DFT results

We ran harmonic transition-state theory on RPBE//rev-vdW-DF2 on *HCHO → *HCO + *H on Ir(111) predosed with chlorine to 7.8 atoms nm⁻² (slab area 1.03 × 10⁻¹⁴ cm² per cell) (remark: the layer rearranges into a higher form than its reference, and a lower one may exist; an adsorbed state may be short-lived; the search may have missed a lower arrangement of the layer; the reactant is unbound in this method, so this means little) and found that its log10 k_fwd (s⁻¹) at 200 °C is 9.3, its log10 k_fwd (s⁻¹) at 300 °C is 9.9 and its log10 k_fwd (s⁻¹) at 400 °C is 10.3.